| Crystal | Space group | System | Method | Remark | Result |
|---|---|---|---|---|---|
| anatase TiO2 | I41/amd | Y on Ti's site next to Y on Ti's site | HSE06 hybrid DFT | - | E_bind (isolated defects minus complex) for (Y_Ti–Y_Ti)^{×} from Y_Ti^{×} + Y_Ti^{×} 0.20 eV; E_bind (isolated defects minus complex) for (Y_Ti–Y_Ti)′ from Y_Ti′ + Y_Ti^{×} 0.05 eV; E_bind (isolated defects minus complex) for (Y_Ti–Y_Ti)′′ from Y_Ti′ + Y_Ti′ -0.11 eV |
| zircon-type ZrSiO4 | - | pair made of P replacing Si and P replacing Si (P_Si–P_Si) | PBE0 | - | E_bind (isolated defects minus complex) for (P_Si–P_Si)^{••} from P_Si^{•} + P_Si^{•} -0.24 eV; E_bind (isolated defects minus complex) for (P_Si–P_Si)^{×} from P_Si′ + P_Si^{•} 0.25 eV; E_bind (isolated defects minus complex) for (P_Si–P_Si)′′ from P_Si′ + P_Si′ -0.17 eV |
| hafnon (hafnium(IV) silicate) | - | pair made of N replacing O and Y replacing Hf (N_O–Y_Hf) | r2SCAN meta-GGA | - | E_bind (isolated defects minus complex) for (N_O–Y_Hf)^{×} from N_O^{•} + Y_Hf′ 0.49 eV; E_bind (isolated defects minus complex) for (N_O–Y_Hf)′ from N_O^{×} + Y_Hf′ -0.18 eV; E_bind (isolated defects minus complex) for (N_O–Y_Hf)′′ from N_O′ + Y_Hf′ -0.68 eV |
| monoclinic HfO2 | P21/c | Zr on Hf's site next to interstitial Li | r2SCAN meta-GGA | - | E_bind (isolated defects minus complex) for (Zr_Hf–Li_i)^{•} from Zr_Hf^{×} + Li_i^{•} 0.01 eV |
| alpha-aluminum(III) oxide | - | pair made of Hf replacing Al and La replacing Al (Hf_Al–La_Al) | r2SCAN meta-GGA | Hf_Al–La_Al(+3) may not be converged | E_bind (isolated defects minus complex) for (Hf_Al–La_Al)^{•••} from Hf_Al^{•} + La_Al^{••} -0.31 eV |
| α-quartz SiO2 | P3221 | Al on Si's site next to B on Si's site | HSE06 hybrid DFT | - | E_bind (isolated defects minus complex) for Fermi level in the middle of the gap -1.12 eV; E_bind (isolated defects minus complex) for Fermi level at the conduction band minimum -1.12 eV |
| alpha-calcium difluoride | - | pair made of La replacing Ca and Na replacing Ca (La_Ca–Na_Ca) | HSE06 hybrid DFT | the host may rearrange around La_Ca–Na_Ca(-2); the host may rearrange around La_Ca(-2); some electrons of La_Ca(-2) may be the host's own; a lower state of La_Ca(-2) may be missing | E_bind (isolated defects minus complex) for Fermi level at the conduction band minimum -0.36 eV |
| diamond cubic elemental silicon | - | pair made of a B substitutional and Cr in an interstitial position (B_Si–Cr_i) | HSE06 hybrid DFT | - | E_bind (isolated defects minus complex) for (B_Si–Cr_i)^{•} from B_Si′ + Cr_i^{•} + h⁺ 0.59 eV; E_bind (isolated defects minus complex) for (B_Si–Cr_i)^{×} from B_Si′ + Cr_i^{•} 0.51 eV |
| 2H-moly disulfide | P63/mmc | pair made of N replacing S and Se replacing S (N_S–Se_S) | HSE06 hybrid DFT | - | E_bind (isolated defects minus complex) for Fermi level at the valence band maximum 0.03 eV; E_bind (isolated defects minus complex) for neutral defects 0.03 eV |
| β-Ga2O3 | C2/m | F on O's site next to N on O's site | PBE0 | - | E_bind (isolated defects minus complex) for (F_O–N_O)^{••} from F_O^{•} + N_O^{•} -0.35 eV; E_bind (isolated defects minus complex) for (F_O–N_O)^{•} from F_O^{•} + N_O^{×} 0.06 eV; E_bind (isolated defects minus complex) for (F_O–N_O)^{×} from F_O^{•} + N_O′ 0.73 eV |
| rhombohedral lanthanum aluminium oxide | - | pair made of N replacing O and Si replacing Al (N_O–Si_Al) | HSE06 hybrid DFT | - | E_bind (isolated defects minus complex) for neutral defects 3.89 eV |
| h-BN | P63/mmc | C on N's site next to a vacancy of B | HSE06 hybrid DFT | C_N–v_B(+2) can rearrange into a lower defect; C_N–v_B can rearrange into a lower defect; v_B can rearrange into a lower defect | E_bind (isolated defects minus complex) for (C_N–V_B)^{••} from C_N^{•} + V_B^{×} + h⁺ 7.50 eV |
| monoclinic ZrO2 | P21/c | Ca on Zr's site next to F on O's site | HSE06 hybrid DFT | the host may rearrange around Ca_Zr–F_O(+1); the host may rearrange around Ca_Zr(0) | E_bind (isolated defects minus complex) for Fermi level at the host's own trapped hole's level 0.59 eV |
| germanium-I | - | pair made of a C substitutional and Li in an interstitial position (C_Ge–Li_i) | HSE06 hybrid DFT | - | E_bind (isolated defects minus complex) for Fermi level at the valence band maximum -0.12 eV; E_bind (isolated defects minus complex) for Fermi level in the middle of the gap -0.12 eV; E_bind (isolated defects minus complex) for Fermi level at the conduction band minimum -0.12 eV; E_bind (isolated defects minus complex) for neutral defects -0.12 eV |
| β-trisilicon tetranitride | - | pair made of Hf replacing Si and a vacancy on the Si sublattice (Hf_Si–V_Si) | PBE0 | the host may rearrange around Hf_Si–v_Si(-2); Hf_Si–v_Si can rearrange into a lower defect; v_Si can rearrange into a lower defect | E_bind (isolated defects minus complex) for (Hf_Si–V_Si)′′ from Hf_Si^{×} + V_Si′′ 1.54 eV |
| zinc-blende AlAs | F-43m | Te on As's site next to interstitial H | r2SCAN meta-GGA | Te_As–H_i(+2) is lower with its parts further apart | E_bind (isolated defects minus complex) for (Te_As–H_i)^{••} from Te_As^{•} + H_i^{•} -0.47 eV |
| α-quartz germanium(IV) oxide | P3121 | pair made of F replacing O and Hf replacing Ge (F_O–Hf_Ge) | HSE06 hybrid DFT | - | E_bind (isolated defects minus complex) for Fermi level at the host's own trapped hole's level 0.32 eV; E_bind (isolated defects minus complex) for Fermi level in the middle of the gap 0.49 eV; E_bind (isolated defects minus complex) for neutral defects 0.37 eV |
| alpha-gallium mononitride | - | pair made of Be replacing Ga and Be replacing Ga (Be_Ga–Be_Ga) | HSE06 hybrid DFT | - | E_bind (isolated defects minus complex) for (Be_Ga–Be_Ga)′ from Be_Ga′ + Be_Ga^{×} 0.29 eV; E_bind (isolated defects minus complex) for (Be_Ga–Be_Ga)′′ from Be_Ga′ + Be_Ga′ -0.54 eV |
| rutile SnO2 | P42/mnm | Al on Sn's site next to N on O's site | r2SCAN meta-GGA | N_O(+4) may not be converged; the host may rearrange around N_O(+4) | E_bind (isolated defects minus complex) for (Al_Sn–N_O)^{••••} from Al_Sn^{×} + N_O^{••••} 3.99 eV |
| hafnium zirconate (HfZrO4) | Pc | pair made of La replacing Zr and Sr replacing Hf (La_Zr–Sr_Hf), alloy in an ordered configuration | HSE06 hybrid DFT | - | E_bind (isolated defects minus complex) for Fermi level in the middle of the gap -0.17 eV; E_bind (isolated defects minus complex) for Fermi level at the conduction band minimum -0.17 eV; E_bind (isolated defects minus complex) for neutral defects 0.38 eV |
| zinc blende gallium monoarsenide | - | pair made of B replacing Ga and Mg replacing Ga (B_Ga–Mg_Ga) | r2SCAN meta-GGA | - | E_bind (isolated defects minus complex) for (B_Ga–Mg_Ga)′ from B_Ga^{×} + Mg_Ga′ 0.06 eV |
| cubic BAs | F-43m | Be on B's site next to Be on B's site | r2SCAN meta-GGA | - | E_bind (isolated defects minus complex) for (Be_B–Be_B)′′ from Be_B′ + Be_B′ -0.43 eV |
| 2H-WSe2 | P63/mmc | Cl on Se's site next to interstitial H | HSE06 hybrid DFT | - | E_bind (isolated defects minus complex) for (Cl_Se–H_i)^{••} from Cl_Se^{•} + H_i^{•} -0.48 eV; E_bind (isolated defects minus complex) for (Cl_Se–H_i)^{•} from Cl_Se^{•} + H_i^{×} 0.14 eV; E_bind (isolated defects minus complex) for (Cl_Se–H_i)^{×} from Cl_Se^{×} + H_i^{×} 0.82 eV; E_bind (isolated defects minus complex) for (Cl_Se–H_i)′ from Cl_Se^{×} + H_i^{×} + e⁻ 0.96 eV |
| cubic scandium sesquioxide | Ia-3 | oxygen–scandium divacancy (V_O–V_Sc) | HSE06 hybrid DFT | the host may rearrange around v_O–v_Sc(+2) | E_bind (isolated defects minus complex) for (V_O–V_Sc)^{••} from V_O^{••} + V_Sc^{×} 1.41 eV |